monoclinic hafnium oxide, Ru(Hf) center, spin-polarized, total moment 1 μB at charge state -3 and 0 μB at charge state -4, not the lowest-energy structure but a metastable one at charge state -3
functional: HISS
remark: one charge is never the lowest (negative U); a lower electronic state was found; the carrier changes its orbital on the way; one vibration describes it poorly; the host also self-traps holes; such barriers missed their lab check, and real ones can be far lower
Marcus hole-capture barrier, q = -4: 1.78 eV